Computed values

CH2OH(a) → CHOH(a) + H(a) on the Si-terminated (10-12) face of NbSi2; harmonic transition-state theory on optB88-vdW//rev-vdW-DF2 (remark: the same calculation in rev-vdW-DF2 missed its lab check on barriers; the surface itself rearranges); common logarithm of the rate constant of the back reaction in s⁻¹ per site, at 300 °C and unit coverages: 6.0